crystal	space group	functional	remark	E<sub>mix</sub> (ref. In<sub>2</sub>Al<sub>8</sub>P<sub>5</sub>Sb<sub>5</sub> and In<sub>2</sub>Al<sub>8</sub>P<sub>5</sub>As<sub>5</sub>, both Cm) [meV/atom]
ordered In<sub>0.2</sub>Al<sub>0.8</sub>P<sub>0.5</sub>Sb<sub>0.4</sub>As<sub>0.1</sub>	No. 8	rSCAN	doubtful: it includes the strain energy of another functional's geometry	7.224